{"compound": "m-HfO2", "system": "nitrogen-nitrogen pair (NO–NO), charge -1, spin 1/2, on the O site with 4 Hf at a mean 2.20 Å and the O site with 4 Hf at a mean 2.20 Å, about Ci symmetry, nucleus: O with 4 Hf at 2.14 to 2.26 Å, 2.78 Å from the atom with the most spin, mean of 2 alike", "method": "r2SCAN on HSE06 geometries", "remark": "this charge is never the stable one", "net unpaired spin inside the atomic Voronoi polyhedron [electrons]": 0.017}
{"compound": "4H-SiC", "system": "copper on the silicon site (CuSi), 4H polytype, charge 0, spin 3/2, on the hexagonal site of Si, about C3v symmetry, nucleus: Si with 4 C at 1.86 to 1.90 Å, 3.1 Å from the atom with the most spin, mean of 3 alike", "method": "PBEsol on HSE06 geometries", "net unpaired spin inside the atomic Voronoi polyhedron [electrons]": 0.017}
{"compound": "diamond cubic Si", "space_group": "#227", "system": "iridium interstitial defect (Ir_i), charge 0, spin 1/2, about Cs symmetry, nucleus: Si with 4 Si at 2.33 to 2.52 Å and 1 Ir at 2.44 Å, 3.96 Å from the atom with the most spin, mean of 2 alike", "method": "DD-PBE0 on HSE06 geometries", "net unpaired spin inside the atomic Voronoi polyhedron [electrons]": 0.028}
{"compound": "quartz (SiO2)", "space_group": "#154", "system": "gallium on the silicon site (GaSi), charge 0, spin 1/2, about C1 symmetry, nucleus: Si with 4 O at 1.59 to 1.69 Å, 1.69 Å from the atom with the most spin", "method": "DD-PBE0 on HSE06 geometries", "remark": "HSE06, which gave the structure, may spread the hole too far", "net unpaired spin inside the atomic Voronoi polyhedron [electrons]": -0.008}